Calculated properties

RbIn2CrF6 in #58 / r2SCAN+U / main component V_zz of the EFG tensor at Rb: -5.98 ×10²¹ V/m² / Rb quadrupolar asymmetry parameter η_Q: 0.14 / magnitude of C_Q(Rb): 19.3 MHz / highest nuclear quadrupole resonance frequency of rubidium: 9.68 MHz / main component V_zz of the EFG tensor at In: -10.3 ×10²¹ V/m² / In quadrupolar asymmetry parameter η_Q: 0.24